Calculated properties

Within r²SCAN, the (110) surface of ScFe$_{4}$Si$_{2}$ [Pnnm] is found to have a surface energy per unit area of 2.1 J m-2.
Within r2SCAN+rVV10, the (001) surface of As$_{2}$TeS$_{2}$ [Cm] (remark: may be polar) is found to have a surface energy per unit area of 0.2 J m-2.
Within r²SCAN, the (100) surface of NaBaAlWO$_{6}$ [P4/nmm] is found to have a surface energy per unit area of 1.0 J m-2.
The (010) surface of B$_{5}$O$_{3}$N$_{3}$ [Pmmn] was studied in r²SCAN, where its surface energy per unit area equals 0.1 J m-2.
The (201) surface of Ti$_{2}$V$_{3}$N$_{5}$ [C2/m] was studied in r²SCAN, where its surface energy per unit area equals 1.6 J m-2.
Within r2SCAN+U, the (310) surface of MgVSiO$_{4}$ [Imma] (remark: may be polar) is found to have a surface energy per unit area of 1.7 J m-2.
The (112) surface of SrCaScRuO$_{6}$ [P2$_{1}$] was studied in r²SCAN, where its surface energy per unit area equals 1.4 J m-2.
The (10$\bar{1}$3) surface of ScZr$_{2}$NbFe$_{8}$ [P3m1] was studied in r2SCAN+rVV10, where its surface energy per unit area equals 2.7 J m-2.
Within r²SCAN, the (100) surface of Al$_{2}$Ge$_{2}$O$_{7}$ [P2/m] is found to have a surface energy per unit area of 1.1 J m-2.
The (3-32) surface of Bi5Mn7O18 [P-1] was studied in r²SCAN, where its surface energy per unit area equals 0.4 J m-2.
The (011) surface of Li$_{2}$Mn$_{2}$GeO$_{5}$ [Imm2] was studied in r²SCAN (remark: may be polar), where its surface energy per unit area equals 0.7 J m-2.
Within r²SCAN, the (10$\bar{1}$4) surface of Ca$_{3}$P$_{2}$ [R$\bar{3}$c] is found to have a surface energy per unit area of 0.8 J m-2.
The (001) surface of ReMn$_{2}$AlC [P4/mmm] was studied in r²SCAN, where its surface energy per unit area equals 2.3 J m-2.
The (111) surface of Be$_{4}$Ga$_{2}$Ge$_{3}$SiN$_{10}$ [C2] was studied in r²SCAN (remark: may be polar), where its surface energy per unit area equals 2.5 J m-2.
The (310) surface of BaCoO$_{2}$ [C2] was studied in r²SCAN (remark: may be polar), where its surface energy per unit area equals 0.7 J m-2.
Within r²SCAN, the (021) surface of Mn$_{11}$CoGe$_{4}$ [Pmm2] is found to have a surface energy per unit area of 1.4 J m-2.